Computed values

compound	space group	case	method	remark	mean electron effective mass [electron masses]	measured
YCuOSe	P4/nmm	-	DFT-HSE06	-	0.26	-
palmierite-type V2Sr3O8	-	-	DFT-PBEsol	-	2.00	-
monoclinic Zn2Mg2Se3Te	Cm	-	HISS	-	0.18	-
cubic Pb3SnOs4V4Li4	P-43m	-	DFT-r2SCAN	doubtful	0.81	-
orthorhombic CuLaO3	Pbcm	-	r2SCAN+D3(BJ)	-	2.31	-
orthorhombic PtSiS	Pca21	-	EV93	-	0.30	-
monoclinic WCrMg6N8	Cm	-	DFT-r2SCAN	-	2.17	-
InAl4P5	I-4	-	DFT-r2SCAN	doubtful	0.33	-
monoclinic ZnCdMg2Te4	Cm	-	DFT-PBEsol	-	0.13	-
CuCNSe	R3m	-	DFT-PBEsol	-	0.47	-
ZnCd3STe3	R3m	-	DFT-r2SCAN	-	0.11	-
tetragonal Rb2Cs2OAt2	I4/mmm	-	DFT-PBEsol	-	0.28	-
orthorhombic ZrAg3KSe2S2	Cmm2	-	DFT-r2SCAN	-	0.30	-
monoclinic In2O3	C2/m	-	DFT-r2SCAN	-	0.16	In2O3 (Ia-3): electron mass = 0.3 m_e (crystalline)
LaCrF6	Fm-3m	-	PBEsol+U	doubtful	1.75	-
monoclinic TlBeCl3	C2/m	-	r2SCAN+rVV10	-	0.52	-
monoclinic SnZrHf2S8	C2/m	two-dimensional (2D) nanosheet, layer count 2	HSE06+D3(BJ)	-	0.37	-
tetragonal ZnCdSiGeAs4	I-4	-	DFT-r2SCAN	-	0.06	-
rhombohedral InTe	R-3m	two-dimensional (2D) nanosheet, layer count 3	rVV10	-	0.10	-
CaZrNi2Sb2	R3m	-	DFT-r2SCAN	doubtful: the gap is so narrow that the bands may be inverted	0.49	-
monoclinic Ge4Se3Te	P21/m	-	DFT (LDA)	-	0.22	-
monoclinic Tl2CsH3F6	C2/m	-	WC	-	1.01	-
tetragonal InNa4Br5	I4/m	-	N12	doubtful	0.48	-
monoclinic AlCaSiO4F	C2/c	-	mBJ	-	0.58	-
tetragonal MnCu2SiS4	I-42m	-	DFT-r2SCAN	-	1.94	-
rhombohedral HfS2	R-3m	-	DFT (LDA)	-	0.38	-
monoclinic PtSn2S4Se2	Cm	-	r2SCAN+D3(BJ)	-	0.77	-
monoclinic GaIn4AlSe6	Cm	-	r2SCAN+D3(BJ)	-	0.14	-
tetragonal Ca4Rb2KCsAs4	I4mm	-	DFT-r2SCAN	-	0.26	-
Ca4CuAg3Te4F4	I-42m	-	LAK	-	0.28	-
tetragonal Fr5HF4	I4/m	-	DFT-r2SCAN	-	0.60	-
melilite-type MgBa2Si2O7	-	-	LMBJ	-	0.63	-